Simulation summary

| Compound | System | Method | Wiberg bond order from Zr to the ligand's alcohol O | Wiberg bond order from Zr to the ligand's alcohol OH | Minimum zirconium–hydroxide Wiberg bond index | Highest WBI among the Zr–OH bonds | Wiberg bond order between Zr and coordinated water |
|---|---|---|---|---|---|---|---|
| aqueous [Zr(C2H5O2)(OH)3(H2O)] | distorted octahedral, singlet, ligand bound by 1 alcohol O and 1 alcohol OH, protonated at coordinated alcohol O; ligand, in any protonation state: ethylene glycol | ωB97M-V/SMD//B3LYP-D4 with no outer waters | 0.73 | 0.27 | 0.78 | 0.82 | 0.25 |